At the r²SCAN level, neutral interstitial zinc in ordered Cd<sub>0.4</sub>Zn<sub>0.6</sub>S<sub>0.4</sub>Se<sub>0.6</sub> in Imm2 (30-atom cell, from the pure elements) shows an E<sub>f</sub> of 2.59 eV. According to OFR2, a neutral vacancy on the gold sublattice in Sn<sub>3</sub>AuPd<sub>4</sub>Ba<sub>2</sub> in P-4m2 (40-atom cell, from the pure elements) (remark: doubtful: it includes the strain energy of another functional's geometry) has an E<sub>f</sub> of 1.13 eV. According to HSE06, a neutral vacancy on the arsenic sublattice (next to 4 Ga) in ordered In<sub>0.25</sub>Ga<sub>0.75</sub>P<sub>0.5</sub>As<sub>0.5</sub> in P3m1 (32-atom cell, from the pure elements) (remark: doubtful: it includes the strain energy of another functional's geometry) has an E<sub>f</sub> of 3.59 eV. According to r²SCAN, a neutral vacancy on the platinum sublattice (site 3 of 3) in InPt<sub>3</sub> in C2/m (32-atom cell, Pt-rich) has an E<sub>f</sub> of 0.72 eV. At the r2SCAN+SOC level, a neutral vacancy on the tantalum sublattice (site 2 of 3) in Ta<sub>3</sub>Si<sub>5</sub>C<sub>8</sub> in Pm (32-atom cell, from the pure elements) (remark: doubtful: it includes the strain energy of another functional's geometry) shows an E<sub>f</sub> of 2.07 eV. At the PET-MAD-S 1.6 (machine-learned potential) level, neutral interstitial phosphorus in Ni<sub>3</sub>RuY<sub>2</sub>P<sub>4</sub> in P-4m2 (30-atom cell, from the pure elements) shows an E<sub>f</sub> of 2.29 eV. According to SevenNet-0 (machine-learned potential), a neutral vacancy on the iridium sublattice (next to 8 Ir and 4 Rh) in RhIr<sub>3</sub> in P4/mmm (32-atom cell, Ir-rich) has an E<sub>f</sub> of 1.43 eV. According to r²SCAN, a neutral Ge vacancy (site 2 of 10) in SnGe5 in P3m1 (48-atom cell, Sn-rich) has an E<sub>f</sub> of 2.56 eV. According to BEEF-vdW, neutral yttrium on the nickel site (site 1 of 3) in AuNi<sub>4</sub>Y<sub>2</sub>As<sub>3</sub> in P-4m2 (30-atom cell, from the pure elements) (remark: doubtful: it includes the strain energy of another functional's geometry) has an E<sub>f</sub> of 1.78 eV. At the r²SCAN level, a neutral vacancy on the antimony sublattice (site 1 of 8) in ordered In<sub>0.375</sub>Ga<sub>0.125</sub>Al<sub>0.5</sub>Sb in Pm (32-atom cell, from the pure elements) shows an E<sub>f</sub> of 2.46 eV. At the r²SCAN level, neutral interstitial gallium in GaB<sub>4</sub>P<sub>5</sub> in R3m (40-atom cell, from the pure elements) shows an E<sub>f</sub> of 4.96 eV. According to PBEsol, a neutral vacancy on the nickel sublattice (4-fold site) in Ni<sub>3</sub>Pt<sub>2</sub>B<sub>2</sub> in C2/m (35-atom cell, from the pure elements) has an E<sub>f</sub> of 1.00 eV. According to HSE06, a neutral vacancy on the phosphorus sublattice in Ga<sub>3</sub>PAs<sub>2</sub> in C222 (24-atom cell, from the pure elements) (remark: doubtful: it includes the strain energy of another functional's geometry) has an E<sub>f</sub> of 3.68 eV. At the LDA level, a neutral vacancy on the indium sublattice in ordered Sc<sub>0.5</sub>In<sub>0.25</sub>Al<sub>0.25</sub>N in P4/mmm (32-atom cell, from the pure elements) (remark: doubtful: it includes the strain energy of another functional's geometry) shows an E<sub>f</sub> of 4.11 eV. According to HSE06, neutral gold on the lanthanum site in GaZn<sub>4</sub>Au<sub>3</sub>La<sub>2</sub> in P-4m2 (30-atom cell, from the pure elements) (remark: doubtful: it includes the strain energy of another functional's geometry) has an E<sub>f</sub> of 3.05 eV. According to SOGGA, neutral interstitial nitrogen in RuBa<sub>3</sub>N<sub>3</sub> in P6<sub>3</sub>/m (28-atom cell, from the pure elements) (remark: doubtful: it includes the strain energy of another functional's geometry) has an E<sub>f</sub> of -0.18 eV.